Simulation summary

r²SCAN on HSE06 geometries run on AlN (aluminum nitride), Y–vacancy complex (Y(Al)–Vac(N)), charge -2, spin 1/2, about Cs symmetry, nucleus: N with 4 Al at 1.86 to 1.99 Å, 3.53 Å from the atom with the most spin, mean of 2 alike finished: Voronoi spin population of the atom = 0.069 electrons